Compound & System & Theory & Remark & Result \\
\hline
amorphous SiO2 between Ru(0001) electrodes with 1.1 more O per nm² & Ru atom (bonded to 1 F at 2.42 Å and 9 Ru at 2.57 to 2.77 Å; bonded to the added F; in the electrode's outer plane) at F on O's site (2.4 Å into the amorphous SiO2 from the electrode's outer plane) in a stack & r2SCAN ΔSCF & atoms' shifts narrowly missed their lab check; one small model of the interface & defect-induced shift in the Ru 3d binding energy of the same atom -0.34 eV \\
m-HfO$_{2}$ & Ru$_\text{i}$, charge 0, atom: Ru with 4 O at 2.08 to 2.11 Å and 3 Hf at 2.46 to 2.84 Å, part of the defect & HSE06 ΔSCF on r2SCAN geometries & such values missed their lab check, which had only other elements & Ru 3d core-level binding energy shift relative to substitutional Ru on the Hf site in charge state -2 -1.15 eV \\